Calculated properties

Task: estimate the r2SCAN result for NiAs-type vanadium phosphide (10-11).
Answer: E_surf 2.02 J m-2

Task: estimate the PET-MAD corrected by r²SCAN+U, by classical dynamics result for monoclinic Bi1 La1 O3 [#12] (element: O, temperature: 1200, vacancies: 2).
Answer: log₁₀ of the oxygen self-diffusion coefficient (or its upper limit) from molecular dynamics with a DFT-corrected interatomic potential at 1200 K with 2% of O sites vacant -5.33 cm²/s, logarithm of the oxygen ion conductivity (or its upper limit) at 1200 K with 2% vacancies on the oxygen sublattice -0.04 log₁₀ of S/cm and O diffusion activation energy Ea (2% of O sites vacant, MD with a DFT-corrected MLIP) 0.51 eV

Task: estimate the HSE06 result for orthorhombic O3 Rh1 Y1 [#62].
Answer: computed band-gap energy 2.63 eV

When SiC (3C, F-43m) is measured, the smallest direct gap is 6.0 eV (298 K).
Q: What does HSE06 give for trigonal silicon carbide (SiC) [#164]?
A: The computed smallest direct band-gap energy Eg,dir is 3.70 eV.

Q: What does HSE06 give for aphthitalite (tripotassium sodium disulfate)?
A: The computed smallest direct band-gap energy Eg,dir is 7.57 eV.

Task: estimate the Boltzmann equation in PET-MAD, on a structure that the potential relaxed and DFT didn't result for tetragonal Hf2 N2 Po1 [#137] (temperature: 300).
Answer: average lattice thermal conductivity at 300 K from the Boltzmann transport equation with a machine-learned potential 11.03 W m-1 K-1, κph at 300 K along the most thermally conductive direction, from the BTE using a machine learning potential (MLP) 14.54 W m-1 K-1, MLIP-BTE phonon thermal conductivity at 300 K, minimised over all directions 4.01 W m-1 K-1, κph anisotropy ratio (max/min, 300 K, MLFF + BTE) 3.63, average lattice thermal conductivity without isotope scattering at 300 K from the Boltzmann transport equation with a machine-learned interatomic potential 11.06 W m-1 K-1 and phonon ⟨Γ/ω⟩ at 300 K (MLIP, BTE) 1.26 %

Q: What does r2SCAN give for Tl2LaHoO6 [Pc] (remark: 4f moments left out)?
A: The net spin moment is 0.00 Bohr magnetons per atom.

Task: estimate the r2SCAN result for trigonal Ga3 Ni2 [#156].
Answer: mass per unit volume 8.02 g/cm^3, E_hull (compound itself excluded from the hull) 55 meV atom⁻¹, cohesive energy (E_coh) 3.94 eV atom⁻¹ and density of states at the Fermi level 0.32 per eV per atom

Task: estimate the r²SCAN+U result for monoclinic Ca1 O8 V4 [#8].
Answer: net spin moment 0.00 Bohr magnetons per atom

Q: What does r2SCAN give for orthorhombic Cs1 Ga2 In2 Zr4 [#65]?
A: The formation energy from the elements is -0.39 eV atom⁻¹.

Task: estimate the r²SCAN+rVV10 result for cubic Ga2 Ir1 Li1 [#225].
Answer: net spin moment 0.00 Bohr magnetons per atom

Q: What does HSE06 give for trigonal C2 Ca1 N4 Tl2 [#164]?
A: The computed smallest direct band-gap energy Eg,dir is 3.05 eV.

Q: What does HSE06 give for rhombohedral Bi2 Li1 Na1 O6 [#146]?
A: The net spin moment is 0.00 Bohr magnetons per atom.

Task: estimate the r2SCAN result for Ba3CaMgSi2N6 [Fdd2].
Answer: volume per atom 16.7 Å^3/atom

Task: estimate the BEEF-vdW against the same mixture relaxed again result for trigonal Cs1 Hf2 P1 Te2 [#164] (compare: mixture).
Answer: BEEF-vdW decomposition energy ΔEd (compound minus competing-phase mixture) 78 meV atom⁻¹

Q: What does r2SCAN give for triclinic Cu3 In3 Ni2 Pd4 [#2]?
A: The net spin moment is 0.00 Bohr magnetons per atom.

Task: estimate the r²SCAN+U+rVV10 result for monoclinic Fe1 O5 Re1 (100) [#9] (remark: perhaps lowered by a distortion).
Answer: E_surf 0.43 J m-2

Q: What does r²SCAN+rVV10 give for STAS (Sr3Al3TaSi2O14)?
A: The computed band-gap energy is 5.29 eV.

Q: What does r2SCAN give for monoclinic Al12 Hf35 N25 [#12]?
A: The E_hull (compound itself excluded from the hull) is 31 meV atom⁻¹ and the density of states at the Fermi level is 0.25 per eV per atom.

Task: estimate the PBE0 result for MnSc14HfO24 [P-1].
Answer: computed band-gap energy 4.74 eV

Task: estimate the r²SCAN+U result for hexagonal Mn1 O3 Ra1 [#194].
Answer: bulk modulus 90 GPa

Task: estimate the r2SCAN result for a dilute Cu solute in PaCN [C2/m].
Answer: Cu solution enthalpy 2.11 eV, E_sol(Cu) at the solubility limit 2.11 eV, change in supercell volume due to one Cu atom 2.6 Å3 and heat of solution at saturation minus that from the element 0.00 eV

Q: What does r2SCAN give for cubic Ba2 Ga1 O6 Sb1 [#225]?
A: The mass per unit volume is 7.11 g/cm^3, the E_hull (compound itself excluded from the hull) is -8 meV atom⁻¹ and the cohesive energy (E_coh) is 5.04 eV atom⁻¹.

Q: What does r2SCAN give for Be2GaPN4 [I-42m]?
A: The mass per unit volume is 4.24 g/cm^3, the E_hull (compound itself excluded from the hull) is -6 meV atom⁻¹ and the cohesive energy (E_coh) is 5.17 eV atom⁻¹.

Task: estimate the HSE06 result for trigonal La5 O12 Sm3 [#156] (remark: 4f moments left out).
Answer: net spin moment 0.00 Bohr magnetons per atom

Q: What does r2SCAN give for Hf2Ru5Ga2 [P-3m1] (remark: the magnetic order is undecided)?
A: The maximum local magnetic moment is 1.61 Bohr magnetons, the saturation magnetization is 0.00 T, the abs(P(EF)) is 0.00 % and the energy by which FM order is favored over the best competing order is -2 meV per magnetic atom.

Q: What does r²SCAN+U give for rhombohedral Cr1 Fe1 O3 [#155]?
A: The maximum local magnetic moment is 3.92 Bohr magnetons, the saturation magnetization is 0.00 T and the energy by which FM order is favored over the best competing order is -125 meV per magnetic atom.

Task: estimate the r2SCAN result for trigonal Au8 N3 Ti4 [#164].
Answer: net spin moment 0.00 Bohr magnetons per atom

Q: What does the study of adsorption in HSE06+D4 (starting from r²SCAN's structures) give for orthorhombic Cd1 Cu1 Ge1 O4 (001) [#74] (slab: large)?
A: The E_ads of OH (HSE06+D4) is 0.66 eV.

Task: estimate the r2SCAN result for the (101) surface of orthorhombic tin diselenide (SnSe2) [#62].
Answer: E_surf 0.09 J m-2

Task: estimate the r2SCAN result for cubic Hf3 Ni3 Sb4 (110) [#220].
Answer: r2SCAN molecular adsorption energy of NH3 -1.53 eV

Task: estimate the r²SCAN+rVV10 result for tetragonal Be2 Cu1 Gd1 Hg16 Se20 [#81].
Answer: formation energy from the elements -0.38 eV atom⁻¹